DFT results

## low-density non-crystalline InGaZnO4 (mass density 5.53 g/cm³), O atom (bonded to 2 In, 1 Ga and 1 Zn; to 1 In, 1 Ga and 1 Zn without the defect; 3.32 Å from the defect) at an O vacancy holding one H (charge -1; as H on metal; the missing O was bonded to 2 In and 1 Ga; nearest metals In at 1.4 Å, In at 2.1 Å, Ga at 2.7 Å, Ga at 3.2 Å and Zn at 3.2 Å)
DFT-r2SCAN results
remark: not checked against measurements; a learned potential made the glass; it may ionize in a larger cell; metals trap two of the electrons, and in HSE06 such forms are almost never as stable as charge +1; without the cell's charged background, about 0.2 eV higher per unit of positive charge; with the core hole its sign may differ
initial-state O 1s binding-energy shift (relative to its element's mean in the defect-free film): -0.14 eV
initial-state O 1s binding-energy shift (relative to the same atom without the defect): -0.21 eV